Simulation summary

1. SrPb$_2$O$_2$Cl$_2$ (space group C2/m), ultrathin sheet, 2 layers thick: DFT (LDA) mean electron effective mass 0.55 m_e
2. GaAl$_2$Sb$_3$ (space group P2), lead-on-gallium substitution, substituted fraction x = 1/4: N12 (remark: doubtful: it includes the strain energy of another functional's geometry) substitution energy 1.2 eV
3. Cs$_2$UO$_2$Cl$_4$ (space group C2/m), neutral oxygen vacancy defect, cell size N$_{atoms}$ = 36: DFT (PBEsol) net spin moment of the cell 2 μB, largest spin moment on one atom 1.076 μB
4. (100)-oriented Au$_3$Al$_2$ surface (space group Pnma), thickness t = 11.9 Å: BLYP density of states within about 0.2 eV of the Fermi level 0.328 states/eV per atom
5. Ba$_5$Rh$_2$Au (space group Fmmm), neutral rhodium vacancy defect (site 2 of 2), pure-element reservoirs, 32-atom supercell: DFT (LDA) (remark: doubtful: it includes the strain energy of another functional's geometry) formation energy 0.6 eV
6. Ag2GeSSe2 (space group Cmc21), (100) surface, 18.2 Å film: DFT (PBEsol) electron affinity 4.8 eV
7. Ca$_2$PdCuAl$_4$ (space group Amm2), neutral calcium vacancy defect (next to 10 Al and 3 Pd), cell size N$_{atoms}$ = 32: DFT (r2SCAN) mean outward shift of the defect site's first shell of neighbours -0.073 Å, largest shift of a host atom 0.261 Å
8. Ta$_3$Nb$_2$VC$_6$ (space group C2/m), neutral niobium vacancy defect, cell size N$_{atoms}$ = 36: DFT (PBEsol) density of states within about 0.4 eV of the Fermi level 0.345 states/eV per atom
9. KCuH2 (space group C2/m), (110) surface, 4.2 Å film: hybrid DFT (HSE06) calculated band gap 2.7 eV
10. Hf4Co7Ge6 (space group Im-3m), V substituting for Co (6-fold site), 1 in 14: PET-OMat-S (machine-learned potential) substitution energy 0.4 eV
11. (100)-oriented ScZr$_2$In$_3$ surface (space group Cmmm), thickness t = 4.4 Å: DFT (PBEsol) surface energy 1.4 J/m2
12. (100)-oriented KNa$_2$VO$_4$ surface (space group I$\bar{4}$2m), thickness t = 14.3 Å: HSE03 electron affinity 2.2 eV